Simulation summary

Zr5AgSn3 (space group P6_3/mcm) was studied in r2SCAN+SOC, where its density of states within about 0.4 eV of the Fermi level equals 0.681 states/eV per atom. Within r2SCAN+D3(BJ), a (10-10)-oriented Ca3Mg4 surface (space group P6_3/m) (8.1 Å thick) is found to have a work function of 2.84 eV. Within HSE06, Sr2SiF8 (space group C2/m) is found to have a lattice constant a of 9.712 Å, a lattice constant b of 7.406 Å, a lattice constant c of 4.659 Å, a density of 3.737 g/cm³, a mean distance to the nearest neighbour of 1.942 Å and a β of the conventional cell of 109.6 °. A neutral H interstitial in LiCa4B3N6 (space group Im-3m) (28-atom cell, from the pure elements) was studied in WC (remark: doubtful: it includes the strain energy of another functional's geometry), where its formation energy equals 1.52 eV. The (110) surface of CsBaIrH6 (space group F-43m) (5.8 Å film) was studied in r2SCAN, where its surface energy equals 0.20 J/m². Al5N4P (space group I-4m2) was studied in r2SCAN, where its density of states within about 0.4 eV of the Fermi level equals 0.045 states/eV per atom. A neutral Y-on-Al antisite (5-fold site) in Y2PdAuAl4 (space group Amm2) (32-atom cell, from the pure elements) was studied in TPSS (remark: doubtful: it includes the strain energy of another functional's geometry), where its formation energy equals 1.61 eV. Cl substituting for Te in Pb2SnSe2Te (space group P-3m1) (1 in 4) was studied in r2SCAN, where its lattice constant a equals 4.393 Å, its lattice constant c equals 10.85 Å, its mean distance from the doped site to its 6 nearest neighbours equals 3.236 Å and its change in volume per atom equals -0.782 %. Within r2SCAN+D3(BJ), TiTe5 (space group Cmcm) (remark: doubtful) is found to have a density of states within about 0.4 eV of the Fermi level of 0.228 states/eV per atom. Within PBEsol, a neutral Ar interstitial defect (Ar_i) in PbSn5Se6 (space group C2/m) (36 atoms/cell) is found to have a theoretical gap between filled and empty levels of 0.000 eV. Pb5S3Se2 (space group Fmmm) was studied in r2SCAN, where its lattice constant a equals 6.058 Å, its lattice constant b equals 6.077 Å and its lattice constant c equals 30.24 Å. Within r2SCANh, a Lu substitutional on La (Lu_La) (6-fold site) in La3AgO6 (space group P2/m) (1 out of 12) is found to have a theoretical gap between filled and empty levels of 2.214 eV. a (100)-oriented CaAuZn3 surface (space group I4mm) (6.1 Å thick) was studied in HSE03, where its theoretical band gap equals 0.00 eV. A Zn substitutional on Al (Zn_Al) (site 1 of 4) in NiCu3Al2 (space group P3m1) (dopant: Zn, 25%) was studied in MGGAC (remark: doubtful: the cells may be in different spin or electronic states, so their differences needn't come from the stated change), where its density of states within about 0.4 eV of the Fermi level equals 0.439 states/eV per atom and its net spin moment of the cell equals 0.351 μB. A Ti substitutional on vanadium (Ti_V) in a sheet of VSe5 (1 out of 6) was studied in r2SCAN, where its lattice constant a equals 3.577 Å, its lattice constant b equals 12.10 Å, its height between the outermost atoms equals 4.876 Å, its mean distance from the doped site to its 8 nearest neighbours equals 2.638 Å and its change in area per atom equals 0.160 %. Si2SeS (space group P1) was studied in HSE06 (remark: doubtful: it includes the strain energy of another functional's geometry), where its formation energy equals -0.40 eV per atom. A neutral native Sn interstitial (Sn_i) in Sr2Pd3InSn4 (space group P-4m2) (30 atoms/cell) was studied in PBEsol, where its density of states within about 0.4 eV of the Fermi level equals 0.358 states/eV per atom. Within r2SCAN, a Fe substitutional on Al (Fe_Al) in CoPtNiAl (space group Cm) (1 out of 9) is found to have a density of states within about 0.4 eV of the Fermi level of 0.779 states/eV per atom, a spin polarisation near the Fermi level of -47.11 %, a net spin moment of the cell of 24.72 μB and a largest spin moment on one atom of 2.873 μB. Within PBEsol, a neutral Sb vacancy (V_Sb) (site 4 of 4) in Ga2AsSb (space group P1) (48-atom host supercell, chemical potentials taken from the elemental phases) (remark: doubtful) is found to have a formation energy of 2.12 eV. Within PBEsol+DMFT, a (11-20)-oriented V2RhC surface (space group P6_3/mmc) (5.7 Å thick) is found to have a largest lasting moment of a d shell in the paramagnet of 0.379 μB, a largest instantaneous moment of a d shell of 1.875 μB and a mass enhancement of the quasiparticles of 1.315. Within PBEsol, a neutral Ag vacancy (next to 5 Ag, 2 Al and 5 Cu) in Ag5Cu6Al (space group Cm) (36-atom cell) is found to have a density of states within about 0.4 eV of the Fermi level of 0.290 states/eV per atom. Within HSE06, a Ge substitutional on Zn (Ge_Zn) in wurtzite ZnTe (space group P6_3mc) (1 out of 18) (remark: doubtful: it includes the strain energy of another functional's geometry) is found to have a substitution energy of 2.06 eV. An In substitutional on Zn (In_Zn) in CaZnHf2N4 (space group Cmcm) (1 out of 4) was studied in r2SCAN, where its substitution energy equals 2.64 eV. Within MS0, a Ge substitutional on Sn (Ge_Sn) (site 4 of 4) in SrMg2Sn4 (space group P-1) (1 out of 16) (remark: doubtful: it includes the strain energy of another functional's geometry) is found to have a substitution energy of 0.13 eV. CaNi4Sn6 (space group I-42m) was studied in r2SCAN, where its density of states within about 0.4 eV of the Fermi level equals 0.505 states/eV per atom. Within r2SCAN, ZrW2 (space group P6_3/mmc) is found to have an elastic constant C33 of 343.9 GPa, an elastic constant C44 of 72.62 GPa, a Poisson's ratio (Hill average) of 0.325, a longitudinal speed of sound in a polycrystal of 4.969 km/s, a transverse speed of sound in a polycrystal of 2.532 km/s and an elastic Debye temperature of 319.2 K. a (100)-oriented LaCoIrGe2 surface (space group I-4m2) (4.1 Å thick) was studied in r2SCAN, where its surface energy equals 1.42 J/m². a (10-10)-oriented FrMnBr3 surface (space group P6_3/mmc) (13.2 Å thick) was studied in HSE12s (remark: not the ground state), where its electron affinity equals 1.56 eV. BaSrSO (space group I-4m2) was studied in r2SCAN (remark: doubtful), where its hole mass (harmonic mean over directions) equals 0.758 m_e. Within PBEsol+D3(BJ), a 2D sheet of In7GaSe5S3 (space group Pm) (1-layer-thick film) (remark: doubtful) is found to have an electron affinity of 4.20 eV. A 2D sheet of Hf2Zr3Se7Te3 (space group Cm) (2-layer slab) was studied in rVV10, where its density of states within about 0.2 eV of the Fermi level equals 0.201 states/eV per atom. a (11-20)-oriented CaLaNi4Ge2 surface (space group P-6m2) (8.1 Å thick) was studied in PBEsol, where its work function equals 3.84 eV.